We ran r2SCAN+D3(BJ) on a neutral vacancy on the Au sublattice (VAu) (site 2 of 4) in AuAg₂ (Cm, no. 8) (gold-rich, 36 atoms/cell) (remark: doubtful: it includes the strain energy of another functional's geometry) and found that its formation enthalpy is 0.86 eV.
When a neutral Li interstitial in NaMnO2 (P-1) (24-atom cell, from the pure elements) is calculated with PBEsol, the formation enthalpy is 1.25 eV.
We ran PET-OMat-S+D3(BJ) (machine-learned potential) on a neutral Al vacancy (next to 3 As and 1 P) in Al3PAs2 (P3m1) (24-atom cell, from the pure elements) and found that its formation enthalpy is 4.12 eV.
We ran LAK on a neutral vacancy on the Ta sublattice (VTa) in Li₂TaNbO₆ (R3, no. 146) (40-atom simulation cell, with respect to the elemental phases) (remark: doubtful: it includes the strain energy of another functional's geometry) and found that its formation enthalpy is 18.86 eV.
When a neutral vacancy on the N sublattice (VN) in TiHf₂C₂N (I4mm, no. 107) (30-atom simulation cell, with respect to the elemental phases) is calculated with MACE-MPA-0 (machine-learned potential), the formation enthalpy is 3.64 eV.
When neutral antisite Si on the Hf sublattice (SiHf) in FeB-type hafnium monosilicide (Pnma, no. 62) (silicon-rich, 32 atoms/cell) is calculated with LAK (remark: doubtful: it includes the strain energy of another functional's geometry), the formation enthalpy is 3.13 eV.
When a neutral Te-on-Se antisite (site 1 of 2) in CsRbTeSe4 (Cm) (28-atom cell, from the pure elements) is calculated with r2SCAN, the formation enthalpy is 0.22 eV.
When a neutral vacancy on the Ga sublattice (VGa) in ordered In₀.₅Ga₀.₅N (R3m, no. 160) (28-atom simulation cell, with respect to the elemental phases) is calculated with PW91 (remark: doubtful: it includes the strain energy of another functional's geometry), the formation enthalpy is 7.05 eV.
When a neutral vacancy on the Se sublattice (VSe) (site 3 of 4) in delta-gallium selenide (P6₃mc, no. 186) (gallium-rich, 48 atoms/cell) is calculated with PET-OMat-S+D3(BJ) (machine-learned potential), the formation enthalpy is 1.67 eV.
We ran r2SCAN on a neutral Al interstitial in ScGaAl2O6 (R3) (40-atom cell, from the pure elements) (remark: doubtful: it includes the strain energy of another functional's geometry) and found that its formation enthalpy is 4.04 eV.
When a neutral Pt-on-Fe antisite (next to 3 Fe, 6 Ni and 3 Pt) in FePtNi (Cm) (36-atom cell, from the pure elements) is calculated with PBE, the formation enthalpy is -0.09 eV.
We ran MACE-MPA-0 (machine-learned potential) on a neutral S vacancy in NbSSe (P-6m2) (24-atom cell, from the pure elements) (remark: doubtful: it includes the strain energy of another functional's geometry) and found that its formation enthalpy is 2.47 eV.
We ran PBE on a neutral Mo-on-Nb antisite in NbMoSe2S2 (P3m1) (24-atom cell, from the pure elements) (remark: doubtful: it includes the strain energy of another functional's geometry) and found that its formation enthalpy is 0.41 eV.
When neutral antisite Ga on the Al sublattice (GaAl) (site 3 of 3) in In₂GaAl₃N₆ (Cm, no. 8) (36-atom simulation cell, with respect to the elemental phases) is calculated with PET-MAD-S 1.6 (machine-learned potential), the formation enthalpy is 1.88 eV.
When a neutral native Cl interstitial (Clᵢ) in vacancy-ordered double perovskite rubidium hexachlorotellurate (Fm3̄m, no. 225) (36-atom simulation cell, with respect to the elemental phases) is calculated with TPSS (remark: doubtful: it includes the strain energy of another functional's geometry), the formation enthalpy is 1.23 eV.
When a neutral vacancy on the S sublattice (VS) (next to 3 Ti) in TiMoS₂Se₂ (P3m1, no. 156) (24-atom simulation cell, with respect to the elemental phases) is calculated with rev-vdW-DF2, the formation enthalpy is 2.12 eV.
We ran r2SCAN on a neutral As vacancy in LiBeAs (P4/nmm) (48-atom cell, from the pure elements) (remark: doubtful: it includes the strain energy of another functional's geometry) and found that its formation enthalpy is 3.90 eV.
We ran PET-OMat-S (machine-learned potential) on a neutral vacancy on the Br sublattice (VBr) (next to 1 Ge) in Cs₂Ge₂Br₃I₃ (Cm, no. 8) (30-atom simulation cell, with respect to the elemental phases) and found that its formation enthalpy is 2.33 eV.
When neutral antisite Cu on the Al sublattice (CuAl) (15-fold site) in ordered CuIn₀.₅Al₁.₅ (Fmm2, no. 42) (36-atom simulation cell, with respect to the elemental phases) is calculated with PET-MAD-S 1.6 (machine-learned potential), the formation enthalpy is 0.15 eV.
When a neutral vacancy on the Se sublattice (VSe) in ordered AlSe₀.₅S₀.₅ (P6̄m2, no. 187) (32-atom simulation cell, with respect to the elemental phases) is calculated with PET-OMat-S+D3(BJ) (machine-learned potential), the formation enthalpy is 3.15 eV.
When a neutral S-on-Mo antisite in a sheet of MoS2 (under -2.4% of biaxial strain in its plane, 36-atom cell, S-rich) is calculated with PET-OMat-S (machine-learned potential), the formation enthalpy is 3.72 eV.
We ran SevenNet-l3i5 (machine-learned potential) on a neutral native Br interstitial (Brᵢ) in cubic rubidium hexabromotellurate (36-atom simulation cell, with respect to the elemental phases) and found that its formation enthalpy is 0.97 eV.
When a neutral vacancy on the Co sublattice (VCo) (next to 8 Co) in Co₂Al (P3̄m1, no. 164) (aluminum-rich, 36 atoms/cell) is calculated with LDA (remark: doubtful: it includes the strain energy of another functional's geometry), the formation enthalpy is 1.20 eV.
We ran LDA on a neutral vacancy on the Mo sublattice (VMo) (site 2 of 4) in ordered MoS₀.₂₅Se₁.₇₅ (P3m1, no. 156) (36-atom simulation cell, with respect to the elemental phases) (remark: doubtful: it includes the strain energy of another functional's geometry) and found that its formation enthalpy is 5.49 eV.